Simulation summary

[r2SCAN+rVV10] amorphous HfO2 film surface with an areal OH density of 6.7/nm², reaction O-H* + BCl3 → O-BCl2* + HCl, 1.19 nm² surface unit cell (remark: this method missed its lab check on barriers; one patch of a glass that a learned potential made; the products lie above the transition state; the saddle covers only an earlier part of the step): saddle-point energy relative to the isolated reactants = -1.95 eV
[HSE06-D3(BJ)//r2SCAN+rVV10] amorphous Al2O3 film surface with an areal OH density of 7.2/nm², reaction O-H* + Ru(C6H6)(chd) → O-Ru(chd)(C6H6·H)* (Ru(C6H6)(chd) = (benzene)(1,3-cyclohexadiene)ruthenium), 1.11 nm² surface unit cell (remark: r2SCAN+rVV10 missed its lab check on barriers; a lower path may exist; one patch of a glass that a learned potential made; the slab has a lower form): saddle-point energy relative to the isolated reactants = 1.13 eV
[r2SCAN+rVV10] borophosphosilicate glass (Si28B6P4O75, B:P:Si = 3:2:14), reaction P=O + HF → P(F)-OH of one molecule with one P=O bond, at one 1.45 Å bond picked as typical, with the attacked P bonded to O at 1.45, O at 1.57, O at 1.57 and O at 1.58 Å, and the double bond's O to P at 1.45 Å, the 1st of 2 such (remark: barely checked against measurements; the glass is a bond-switching model; probably about 0.2 eV too low, to judge by coupled cluster on molecules): E(TS) − E(free molecule) − E(empty glass) = 0.28 eV, activation energy relative to the molecule's lowest-energy state next to the bond = 0.98 eV
[optB88-vdW//r2SCAN+rVV10] amorphous WO3 with 4.1 OH/nm² (model of the native oxide on W), reaction [C4H9S]* + MoO2Cl2 → Cl* + [C4H9S]MoO2Cl at a full inhibitor layer of butanethiol (bound by BuSH + OH* → C4H9S* + H2O; 4.1 per nm²), less one molecule per cell,, 1.46 nm² surface unit cell (remark: not checked against measurements; from a constrained structure, not a true saddle; one patch of a glass that a learned potential made): saddle-point energy relative to the isolated reactants = 0.21 eV, activation barrier relative to the adsorbed state = 1.22 eV